Calculations on surface-bound Al(N(CH3)2)2F on Ni2Al3(10-11) with aluminum termination with optB88-vdW//rev-vdW-DF2 (remark: the same calculation in rev-vdW-DF2 missed its lab check on binding energies) yield an adsorption free energy in the harmonic approximation at 200 °C and 10 Pa of -1.85 eV, an adsorption free energy in the harmonic approximation at 300 °C and 10 Pa of -1.53 eV and an adsorption free energy in the harmonic approximation at 400 °C and 10 Pa of -1.21 eV.